DFT results

compound & system & theory & remark & energy of the heaped or upright form less the flat-lying form [eV] \\
\hline
Pd_6 cluster adsorbed on Ru(0001) & unreacted with the surface & RPBE & the same calculation in r2SCAN+rVV10 missed its lab check; a larger cell may hold a lower, longer shape & 1.28 \\
indium cluster (n = 3) on a bare MgO(100) substrate & unreacted with the surface & r2SCAN+rVV10 & this method missed its lab check & 0.34 \\
adsorbed ruthenium cluster of 6 atoms on clean α-MoO3(010) & unreacted with the surface & rev-vdW-DF2 & the same calculation in r2SCAN+rVV10 missed its lab check & -0.73 \\
Ti_2 on Si(111) terminated with 1 ML CH3, counted as one CH3 per top Si atom & unreacted with the surface & HSE06+D3(BJ)//r2SCAN+rVV10 & the same calculation in r2SCAN+rVV10 missed its lab check; may include a change of the surface itself; an atom lies within the surface; rests on an intact structure that is metastable against reacting with the surface; the flat form isn't level & 1.44 \\
cluster of 4 rhodium atoms on an octahedrally coordinated (1T) PtSe2 monolayer & unreacted with the surface & HSE06+D3(BJ)//r2SCAN+rVV10 & the same calculation in r2SCAN+rVV10 missed its lab check; rests on an intact structure that is metastable against reacting with the surface; the program warned about an electronic state; the flat form isn't level & -0.44 \\
adsorbed W cluster of size n = 2 on an isolated MoS2 monolayer with a 1/16 fraction of S vacancies in its top S plane & unreacted with the surface & rev-vdW-DF2 & the same calculation in r2SCAN+rVV10 missed its lab check; only one of the forms has an atom in the vacancy; rests on an intact structure that is metastable against reacting with the surface; the flat form isn't level & 3.51 \\
manganese cluster (n = 5) on a bare TiN(100) substrate & unreacted with the surface & DFT (PBEsol) & the same calculation in r2SCAN+rVV10 missed its lab check & -0.50 \\
5-atom Ti cluster on single-layer hexagonal BN & unreacted with the surface & DFT (PBEsol) & the same calculation in r2SCAN+rVV10 missed its lab check & 0.10 \\
Pt_5 cluster adsorbed on Cu(111) & unreacted with the surface & RPBE & the same calculation in r2SCAN+rVV10 missed its lab check; a larger cell may hold a lower, longer shape & 0.87 \\
Cu_5 cluster adsorbed on Ta(110) & unreacted with the surface & r2SCAN+rVV10 & this method missed its lab check & 1.02 \\
adsorbed aluminum cluster of 6 atoms on clean distorted cubic TaN(100) & unreacted with the surface & RPBE & the same calculation in r2SCAN+rVV10 missed its lab check; a larger cell may hold a lower, longer shape; a soft, vacancy-free slab, unlike the real crystal & -0.29 \\
Mn_6 on single-layer WSe2 & unreacted with the surface & HSE06+D3(BJ)//r2SCAN+rVV10 & the same calculation in r2SCAN+rVV10 missed its lab check; the program warned about an electronic state; the flat form isn't level & 0.04 \\
gold cluster (n = 2) on a bare AlN(10-10) substrate & unreacted with the surface & HSE06+D3(BJ)//r2SCAN+rVV10 & the same calculation in r2SCAN+rVV10 missed its lab check & 0.91 \\
2-atom Ti cluster on α-cristobalite SiO2(101) at 4.9 F nm⁻² & unreacted with the surface & r2SCAN+rVV10 & this method missed its lab check; rests on an intact structure that is metastable against reacting with the surface; the flat form isn't level & 1.67 \\
ruthenium cluster (n = 2) on a bare TiC(100) substrate & unreacted with the surface & r2SCAN+rVV10 & this method missed its lab check & 3.02 \\
4-atom Ag cluster on bare β-Si3N4(0001) & unreacted with the surface & HSE06+D3(BJ)//r2SCAN+rVV10 & the same calculation in r2SCAN+rVV10 missed its lab check; the program warned about an electronic state; the surface is metastable, as it has a lower form & 0.28 \\